Simulation summary

Q: What does r2SCAN meta-GGA give for a neutral missing Sc atom (v(Sc)) (site 2 of 2) in Sc3SiSe2 [C2/c] (36 atoms per supercell)?
A: The near-Fermi-level density of states (DOS, window half-width ≈ 0.4 eV) is 0.249 states/eV per atom.

Q: What does rev-vdW-DF2 give for Ru incorporated on the Rh sublattice (Ru(Rh)) in RhV5Si2 [P-4m2] (substitution level 1/4)?
A: The near-Fermi-level density of states (DOS, window half-width ≈ 0.4 eV) is 0.664 states/eV per atom.

Q: What does MS-PBEl give for IrRuO4 [I4_1md]?
A: The near-Fermi-level density of states (DOS, window half-width ≈ 0.4 eV) is 0.454 states/eV per atom.

Q: What does TM give for Mg3Cu2Zn2P4 [P-3m1]?
A: The near-Fermi-level density of states (DOS, window half-width ≈ 0.4 eV) is 0.071 states/eV per atom.

Q: What does LDA (VWN) give for ordered Zr0.25Ti0.75Te2 [R-3m]?
A: The near-Fermi-level density of states (DOS, window half-width ≈ 0.4 eV) is 0.531 states/eV per atom.

Task: estimate the DFT (PBEsol) result for TiPd6Ni [P4/mmm].
Answer: near-Fermi-level density of states (DOS, window half-width ≈ 0.4 eV) 1.304 states/eV per atom

Q: What does DFT (PBEsol) give for a neutral single vacancy (v(Rh)) in fcc Rh (27 atoms per supercell)?
A: The near-Fermi-level density of states (DOS, window half-width ≈ 0.4 eV) is 1.437 states/eV per atom.

Q: What does DFT (PBEsol) give for Hf incorporated on the Ta sublattice (Hf(Ta)) in ordered Ta0.5Nb0.5Mo [P4/mmm] (substitution level 1/8)?
A: The near-Fermi-level density of states (DOS, window half-width ≈ 0.4 eV) is 0.717 states/eV per atom.